Task: estimate the HSE06 hybrid DFT result for the (110) MgHN surface [Ama2] (8.8 Å film).
Answer: electron affinity 2.00 eV

Task: estimate the DFT (PBEsol) result for the (010) PdNi₃ surface [C2/m] (6.4 Å film).
Answer: net spin moment 0.62 Bohr magnetons per atom

Q: What does HSE06 hybrid DFT give for the (001) LiScSi₂O₆ pyroxene surface [C2/c] (7.5 Å film)?
A: The electron affinity is 2.74 eV.

Q: What does MACE-MPA-0 (machine-learned potential) give for Hf3TiNb2CoSb2 [Amm2]?
A: The atomic volume is 19.2 Å^3/atom.

Task: estimate the HSE06 hybrid DFT result for a neutral Cs vacancy defect (v_Cs) in Cs₂SrMgBi₂ [P4̄m2] (24-atom cell) (remark: doubtful: the k-mesh, or the interpolation on it, may be too coarse).
Answer: calculated max. energy gap near E_F 0.806 eV and calculated HOMO-LUMO gap 0.060 eV

Task: estimate the r2SCAN meta-GGA result for a Li substitutional on Pd (Li_Pd) (site 2 of 2) in D022 VPd₃ [I4/mmm] (1 in 24).
Answer: density of states N(E) averaged over approximately E_F ± 0.4 eV 0.853 states/eV per atom, spin polarisation near the Fermi level 38.55 % and largest single-site spin moment (m_max) 1.653 μ_B

Q: What does N12 give for the (100) Rh₂Sb surface [Pnma] (5.7 Å film)?
A: The work function is 4.24 eV.

Q: What does DFT (PBEsol) give for WIr₂Co [Ama2]?
A: The unit-cell parameter a is 4.292 angstrom, the lattice constant b is 9.319 angstrom, the lattice constant c is 5.362 angstrom, the D_calc is 19.43 g/cm³, the average nearest-neighbour interatomic distance is 2.606 angstrom and the average distance d_avg from Ir to the 12 nearest atoms is 2.671 angstrom.

Q: What does DFT-LDA give for the (0001) surface of hexagonal K3Bi [P63/mmc] (5.4 Å film)?
A: The calculated smallest valence-to-conduction band gap at the same k-point is 0.436 eV.

Task: estimate the DFT (PBEsol) result for the (100) MgHg₄STe₄ surface [Imm2] (9.1 Å film).
Answer: electron affinity 4.56 eV

Task: estimate the HSE06 hybrid DFT result for a Sn substitutional on Cd (Sn_Cd) in stannite Cu₂CdGeTe₄ (1 in 5) (remark: doubtful).
Answer: energy of substitution 1.38 eV

Q: What does HISS give for RhBiS₂ [R3̄m]?
A: The B_0 is 102 GPa.

Q: What does TASK give for Al₃Ga₂NP₄ [P1] (remark: doubtful)?
A: The m_e* is 0.32 m_e.

Q: What does SevenNet-l3i5 (machine-learned potential) give for the (010) Hf₂WTiO₈ surface [Immm] (10.0 Å film)?
A: The E_surf is 0.85 J/m².

Task: estimate the DFT (PBEsol) result for a neutral Nb-on-Mg antisite in MgNb2S4 [Pnnm] (28-atom cell) (remark: doubtful: a missing or small moment may come from starting with too little spin, or none).
Answer: total spin magnetic moment of the cell 1 μ_B and largest single-site spin moment (m_max) 0.538 μ_B

Q: What does r2SCAN meta-GGA give for a neutral Ga vacancy defect (v_Ga) (site 6 of 7) in Ga₇P₃As₃Sb [Cm] (42-atom cell, from the pure elements)?
A: The defect formation enthalpy ΔH_f is 3.68 eV.

Q: What does HSE06 hybrid DFT give for BeHg₄Te₅ [Cm]?
A: The shortest interatomic distance d_min is 2.441 angstrom.

Task: estimate the HSE12s result for the (112̄0) Pd₈AuSn₆ surface [R3̄] (7.8 Å film).
Answer: calculated energy gap 0.00 eV

Q: What does DFT-LDA give for the (100) Na₅InO₄ surface [Pmmn] (11.0 Å film) (remark: doubtful: it includes the strain energy of another functional's geometry)?
A: The E_surf is 0.93 J/m².

Q: What does r2SCAN meta-GGA give for the (010) LaNbO₄ surface [P2/c] (17.0 Å film)?
A: The ionization potential is 7.04 eV.

Measurements on bulk AgAlS2 (chalcopyrite, I-42d) find a band gap of 3.13 eV.
Task: estimate the r2SCAN+D4 result for the (010) AgAlS₂ surface [Pna2₁] (15.7 Å film).
Answer: calculated smallest valence-to-conduction band gap at the same k-point 2.570 eV

Q: What does HSE06 hybrid DFT give for the (100) BaPt₂GeBi surface [P2₁/m] (14.3 Å film) (remark: doubtful: it includes the strain energy of another functional's geometry)?
A: The E_surf is 0.66 J/m².

Q: What does N12 give for a neutral Ru vacancy defect (v_Ru) (next to 6 Al and 2 Ti) in TiRu₆Al₅ [I4/mmm] (24-atom cell) (remark: doubtful)?
A: The density of states N(E) averaged over approximately E_F ± 0.4 eV is 0.669 states/eV per atom.

Task: estimate the optPBE-vdW result for Ti substituting for La in Ba2LaRuO6 [R-3] (1 in 4) (remark: not the ground state; doubtful: the moment doesn't fit the electron count, so bands are partly filled on this k-mesh).
Answer: total spin magnetic moment of the cell 7.809 μ_B and largest single-site spin moment (m_max) 1.655 μ_B